{"compound": "YPtSb", "space_group": "F-43m, no. 216", "method": "HSE06 + spin-orbit coupling", "undoped carriers of each sign (300 K) [per cm³]": 6.1e+13, "undoped carriers of each sign (600 K) [per cm³]": 1e+17, "undoped carriers of each sign (900 K) [per cm³]": 1.7e+18}
{"compound": "ZrRhP", "space_group": "Pnma, no. 62", "method": "HSE06 + spin-orbit coupling", "undoped carriers of each sign (300 K) [per cm³]": 5.2e+19, "undoped carriers of each sign (600 K) [per cm³]": 1.2e+20, "undoped carriers of each sign (900 K) [per cm³]": 2.2e+20}
{"compound": "wurtzite InN", "space_group": "P6_3mc, no. 186", "method": "HSE06 + spin-orbit coupling", "undoped carriers of each sign (600 K) [per cm³]": 2.7e+16, "undoped carriers of each sign (900 K) [per cm³]": 4.7e+17}
{"compound": "Ca2MgSbN", "space_group": "P4/mmm", "method": "r2SCAN + spin-orbit coupling", "remark": "The undoped crystal's own electrons and holes change the coefficient by 10 μV/K or more up to 10¹⁹ per cm³ at 300 K, up to 10¹⁹ at 600 K and up to 10²⁰ at 900 K, and the second set's often at heavier doping and lower temperature too. Those values hang on the gap, and on giving electrons and holes the same relaxation time. r2SCAN usually makes a gap too narrow. HSE06 gives these bands a gap of 0.05 eV", "undoped carriers of each sign (300 K) [per cm³]": 2.3e+18, "undoped carriers of each sign (600 K) [per cm³]": 1e+19, "undoped carriers of each sign (900 K) [per cm³]": 2.2e+19}
{"compound": "Ga4As3P", "space_group": "P-43m, no. 215", "method": "HSE06 + spin-orbit coupling", "undoped carriers of each sign (900 K) [per cm³]": 1.1e+15}
{"compound": "CuZn2GaTe4", "space_group": "I-42m, no. 121", "method": "r2SCAN + spin-orbit coupling", "remark": "The undoped crystal's own electrons and holes change the coefficient by 10 μV/K or more up to 10¹⁸ per cm³ at 900 K, and the second set's often at heavier doping and lower temperature too. Those values hang on the gap, and on giving electrons and holes the same relaxation time. r2SCAN usually makes a gap too narrow. HSE06 gives these bands a gap of 1.54 eV", "undoped carriers of each sign (600 K) [per cm³]": 1.9e+15, "undoped carriers of each sign (900 K) [per cm³]": 1.1e+17}
{"compound": "Ba2Ca2P2Se", "space_group": "I4/mmm, no. 139", "method": "HSE06 + spin-orbit coupling", "undoped carriers of each sign (600 K) [per cm³]": 3.9e+15, "undoped carriers of each sign (900 K) [per cm³]": 2e+17}
{"compound": "Cd2SnGeP4", "space_group": "I-4, no. 82", "method": "HSE06 + spin-orbit coupling", "undoped carriers of each sign (900 K) [per cm³]": 2.3e+15}
{"compound": "BaS3", "space_group": "P-42_1m, no. 113", "method": "r2SCAN + spin-orbit coupling", "undoped carriers of each sign (900 K) [per cm³]": 4.3e+15}
{"compound": "rock-salt PrN", "method": "r2SCAN + spin-orbit coupling", "remark": "The undoped crystal's own electrons and holes change the coefficient by 10 μV/K or more up to 10¹⁹ per cm³ at 300 K, up to 10²⁰ at 600 K and up to 10²⁰ at 900 K, and the second set's often at heavier doping and lower temperature too. Those values, of which some even have their sign reversed, hang on the gap, and on giving electrons and holes the same relaxation time. r2SCAN usually makes a gap too narrow. In the DFT code and without spin-orbit coupling, HSE06 gives these bands a gap of 0.54 eV", "undoped carriers of each sign (300 K) [per cm³]": 2.8e+18, "undoped carriers of each sign (600 K) [per cm³]": 2e+19, "undoped carriers of each sign (900 K) [per cm³]": 5.8e+19}
{"compound": "Cu2MgSe2", "space_group": "R-3m, no. 166", "method": "HSE06 + spin-orbit coupling", "undoped carriers of each sign (900 K) [per cm³]": 9.7e+15}
{"compound": "Heusler LiAg2In", "method": "r2SCAN + spin-orbit coupling", "remark": "The undoped crystal's own electrons and holes change the coefficient by 10 μV/K or more up to 10²¹ per cm³ at 300 K, up to 10²¹ at 600 K and up to 10²¹ at 900 K, and the second set's often at heavier doping and lower temperature too. Those values hang on the overlap, and on giving electrons and holes the same relaxation time. r2SCAN can close a real gap", "undoped carriers of each sign (300 K) [per cm³]": 1.1e+22, "undoped carriers of each sign (600 K) [per cm³]": 1.1e+22, "undoped carriers of each sign (900 K) [per cm³]": 1.1e+22}
{"compound": "GaAlSb2", "space_group": "R3m, no. 160", "method": "r2SCAN + spin-orbit coupling", "remark": "The undoped crystal's own electrons and holes change the coefficient by 10 μV/K or more up to 10¹⁸ per cm³ at 600 K and up to 10¹⁹ at 900 K, and the second set's often at heavier doping and lower temperature too. Those values hang on the gap, and on giving electrons and holes the same relaxation time. r2SCAN usually makes a gap too narrow. HSE06 gives these bands a gap of 0.81 eV", "undoped carriers of each sign (300 K) [per cm³]": 1.1e+14, "undoped carriers of each sign (600 K) [per cm³]": 5.4e+16, "undoped carriers of each sign (900 K) [per cm³]": 7.3e+17}
{"compound": "Ag2MgSiSe3S", "space_group": "Cm, no. 8", "method": "r2SCAN + spin-orbit coupling", "undoped carriers of each sign (900 K) [per cm³]": 1.3e+16}
{"compound": "ScNbS4", "space_group": "C2/m, no. 12", "method": "HSE06 + spin-orbit coupling", "undoped carriers of each sign (300 K) [per cm³]": 3.6e+16, "undoped carriers of each sign (600 K) [per cm³]": 2.9e+18, "undoped carriers of each sign (900 K) [per cm³]": 1.8e+19}
{"compound": "Nb2PdS6", "space_group": "C2/m, no. 12", "method": "r2SCAN + spin-orbit coupling", "remark": "The undoped crystal's own electrons and holes change the coefficient by 10 μV/K or more up to 10²⁰ per cm³ at 300 K, up to 10²⁰ at 600 K and up to 10²¹ at 900 K, and the second set's often at heavier doping and lower temperature too. Those values, of which some even have their sign reversed, hang on the overlap, and on giving electrons and holes the same relaxation time. r2SCAN can close a real gap. HSE06 gives these bands a gap of 0.01 eV", "undoped carriers of each sign (300 K) [per cm³]": 3.9e+20, "undoped carriers of each sign (600 K) [per cm³]": 4.2e+20, "undoped carriers of each sign (900 K) [per cm³]": 4.8e+20}
{"compound": "Ba3Sr2CaTe6", "space_group": "C2/m, no. 12", "method": "HSE06 + spin-orbit coupling", "undoped carriers of each sign (900 K) [per cm³]": 2.9e+14}
{"compound": "Ba3Ag2Zn2P4", "space_group": "P-3m1, no. 164", "method": "r2SCAN + spin-orbit coupling", "remark": "The undoped crystal's own electrons and holes change the coefficient by 10 μV/K or more up to 10²⁰ per cm³ at 300 K, up to 10²⁰ at 600 K and up to 10²⁰ at 900 K, and the second set's often at heavier doping and lower temperature too. Those values, of which some even have their sign reversed, hang on the overlap, and on giving electrons and holes the same relaxation time. r2SCAN can close a real gap", "undoped carriers of each sign (300 K) [per cm³]": 3.4e+19, "undoped carriers of each sign (600 K) [per cm³]": 5.7e+19, "undoped carriers of each sign (900 K) [per cm³]": 9e+19}
{"compound": "ScAl2CON", "space_group": "R-3m, no. 166", "method": "r2SCAN + spin-orbit coupling", "remark": "The undoped crystal's own electrons and holes change the coefficient by 10 μV/K or more up to 10¹⁹ per cm³ at 600 K and up to 10²⁰ at 900 K, and the second set's often at heavier doping and lower temperature too. Those values hang on the gap, and on giving electrons and holes the same relaxation time. r2SCAN usually makes a gap too narrow. HSE06 gives these bands a gap of 1.08 eV", "undoped carriers of each sign (300 K) [per cm³]": 2e+16, "undoped carriers of each sign (600 K) [per cm³]": 3.4e+18, "undoped carriers of each sign (900 K) [per cm³]": 2.3e+19}
{"compound": "Ag2ZnIn2S5", "space_group": "Cm, no. 8", "method": "HSE06 + spin-orbit coupling", "undoped carriers of each sign (900 K) [per cm³]": 1.6e+16}
{"compound": "Ca3Rh(CN)3", "space_group": "P63/m", "method": "HSE06 + spin-orbit coupling", "undoped carriers of each sign (900 K) [per cm³]": 1.3e+17}
{"compound": "Lu3TlC", "space_group": "Pm-3m, no. 221", "method": "HSE06 + spin-orbit coupling", "undoped carriers of each sign (300 K) [per cm³]": 4.5e+19, "undoped carriers of each sign (600 K) [per cm³]": 7.3e+19, "undoped carriers of each sign (900 K) [per cm³]": 1.2e+20}
{"compound": "In2SnSe", "space_group": "I-42d, no. 122", "method": "r2SCAN + spin-orbit coupling", "remark": "The undoped crystal's own electrons and holes change the coefficient by 10 μV/K or more up to 10¹⁹ per cm³ at 300 K, up to 10²⁰ at 600 K and up to 10²⁰ at 900 K, and the second set's often at heavier doping and lower temperature too. Those values, of which some even have their sign reversed, hang on the gap, and on giving electrons and holes the same relaxation time. r2SCAN can close a real gap", "undoped carriers of each sign (300 K) [per cm³]": 9.6e+17, "undoped carriers of each sign (600 K) [per cm³]": 3.7e+18, "undoped carriers of each sign (900 K) [per cm³]": 9.2e+18}
{"compound": "Cd2Zn2TeSe3", "space_group": "C2, no. 5", "method": "HSE06 + spin-orbit coupling", "undoped carriers of each sign (900 K) [per cm³]": 7.4e+14}